With PET-OMat-S (machine-learned potential), we obtain for Hf<sub>3</sub>P<sub>4</sub> in I-43d, cubic a Voigt–Reuss–Hill shear modulus of 61.18 GPa, a Young's modulus E in the Hill approximation of 158.9 GPa, an elastic tensor component C<sub>11</sub> of 219.1 GPa, an elastic tensor component C<sub>12</sub> of 87.78 GPa, an elastic tensor component C<sub>44</sub> of 58.37 GPa and a ν (Hill average) of 0.299. With PET-MAD-S 1.6 (machine-learned potential), we obtain for LiAsF6 in Fm-3m a heat of formation of -2.6 eV atom⁻¹. With LDA, we obtain for Ir<sub>4</sub>As<sub>4</sub>Te<sub>3</sub>Se in R3, rhombohedral (remark: doubtful: it includes the strain energy of another functional's geometry) an E<sub>mix</sub> (ref. IrAsTe and IrAsSe, both P213) of 19.85 meV per atom. Calculations on Ge3Si2 in R-3m with Tersoff (force field) (remark: without LO-TO splitting) yield a highest phonon wavenumber at q = 0 (without LO–TO splitting) of 501 cm-1.